compound & space group & method & remark & net spin moment [μB/atom] \\
\hline
Nd(IO3)3 & P2_1/c & r2SCAN & 4f moments left out & 0.00 \\
chalcopyrite In0.5Ga0.5Sb & - & r²SCAN+rVV10 & - & 0.00 \\
Ni5GeSb & Cmcm & r2SCAN & the magnetic order is undecided & 0.10 \\
ordered Mg0.2Zn0.8Te & I-4 & r²SCAN+rVV10 & - & 0.00 \\
TiW7 & P4/mmm & r2SCAN & - & 0.00 \\
Ca16PdSn15O48 & R3 & B3LYP & - & 0.00 \\
Al2CrSe4 & C2/m & r²SCAN+rVV10 & - & 0.00 \\
Mg15Sn16GeBP31 & P1 & r²SCANh & - & 0.00 \\
MoPt3 & Pmmn & r2SCAN & - & 0.00 \\
Y3NiPd & P2/m & r2SCAN & - & 0.05 \\
Hg2Ni2O7 & Fd-3m & r2SCAN & - & 0.18 \\
K8SiTe3F6 & Pm-3m & HSE06 & - & 0.00 \\
Zn3BN3 & R3c & r2SCAN & - & 0.00 \\
Sr7Cu16HgO24 & Pmm2 & r²SCAN+U & - & 0.00 \\
CsSrSb & P4/nmm & r²SCAN+rVV10 & - & 0.00 \\
Cu3(BO3)2 & I-4 & r²SCAN+U+rVV10 & - & 0.00 \\
NaZn3GaTeSe4 & P212121 & r²SCAN+rVV10 & - & 0.00 \\
Zn2TiO4 & I-42d & r²SCAN+rVV10 & - & 0.00 \\
MgZn10Al18HfO40 & C2/m & r2SCAN & - & 0.00 \\
quaternary Heusler TiFeCoAl & - & r²SCAN+rVV10 & - & 0.00 \\
Mn5Sc3Ti4O16 & Pm & r2SCAN & - & 0.43 \\
Cu2ZnSiS4 & P-42_1m & r2SCAN & - & 0.00 \\
Ir2B & P2_1/m & r2SCAN & - & 0.00 \\
LiPtBi & P6_3/mmc & r²SCAN+rVV10 & - & 0.00 \\